DFT results

- Sc$_{2}$MnCuGe$_{4}$ [Amm2]: DFT (r2SCAN) calculated bandgap energy 0.00 eV
- Pt$_{2}$NbS$_{6}$ [C2/m]: hybrid DFT (HSE06) electronic DOS in a window of about ±0.2 eV centered on the Fermi energy 0.291 states/eV per atom